Calculated properties

At the RPBE level, a nitrogen–nitrogen defect pair (N_S–N_S) in 2H-tungsten disulphide [P6_3/mmc] (2H polytype, at the measured lattice, charge 0, Cs symmetry, local vibrational mode: the 2nd highest of 8, shared by the defect's N and N) shows a harmonic wavenumber of 598 cm-1.
According to r2SCAN, Sc on Ga's site next to interstitial N in wurtzite GaN [P63mc] (charge +1, Cs symmetry, local vibrational mode: the 2nd highest of 2, in a phonon gap) (remark: its lab check passed, but had no case like this) has a harmonic wavenumber of 390 cm-1, a harmonic wavenumber (¹⁵N in place of ¹⁴N at the defect's N) of 386 cm-1 and a harmonic wavenumber (¹⁵N in place of ¹⁴N at an N 1.26 Å from the defect's N) of 386 cm-1.
According to rev-vdW-DF2, the band of the C-H stretch of CH3 bonded to C (the lower in wavenumber of 2 such; one mode per cell) at the reacting site before the step Et* + H* → C2H6 (earlier: C2H6 dissociates at a bond to H) on bare Mo(110) surface (1.1 nm² supercell) (remark: such values missed their lab check in r2SCAN+rVV10) has a harmonic wavenumber of 2285 cm-1.
According to rev-vdW-DF2, the band of the rock of CH3 bonded to Si (the higher in wavenumber of 2 such; 3 modes per cell) at the reacting site after the step O-H* + SiMe3(NMe2) → O-SiMe3* + HNMe2 on hydroxylated m-HfO2(-111) surface (OH coverage: 2.3 nm⁻² terminal, 2.3 nm⁻² bridging) (1.3 nm² supercell) (remark: such values missed their lab check in r2SCAN+rVV10; the product may have lower forms) has a harmonic wavenumber (intensity-weighted mean) of 828 cm-1.
At the PBEsol level, the band of the rock of CH3 bonded to N (the 2nd highest in wavenumber of 4 such; one mode per cell) at the reacting site after the step N-H* + Hf(NMe2)4 → N-Hf(NMe2)3* + HNMe2 on amorphous Si3N4 with 4.3 NH2 and 4.3 NH per nm² (1.2 nm² cell) (remark: such values missed their lab check in r2SCAN+rVV10; one small patch, and a learned potential made the glass; the product may have lower forms) shows a harmonic wavenumber of 1171 cm-1.
At the rev-vdW-DF2 level, the band of the symmetric C-H stretch of CH3 bonded to N (2 modes per cell) at the reacting site after the step SiMe3(NMe2) → SiMe3* + NMe2* on clean β-Ga2O3(010) surface (1.4 nm² supercell) (remark: such values missed their lab check in r2SCAN+rVV10; the product may have lower forms) shows a harmonic wavenumber (intensity-weighted mean) of 2920 cm-1.
According to RPBE at r2SCAN's lattice, Be on Si's site next to interstitial O in 4H-SiC [P63mc] (4H polytype, charge -1, Cs symmetry, local vibrational mode: the highest of 4, mainly a stretch of C-O) has a harmonic wavenumber of 1254 cm-1.
According to PBEsol, the band of the O-H stretch of hydrogen-bonded OH bonded to Si (the lower in wavenumber of 2 such; 4 modes per cell) at the reacting site before the step O-H* + HfCl4 → O-HfCl3* + HCl on α-quartz SiO2(0001) (9.7 geminal silanols nm⁻²) (1.4 nm² supercell) (remark: such values missed their lab check in r2SCAN+rVV10) has a harmonic wavenumber (intensity-weighted mean) of 3155 cm-1.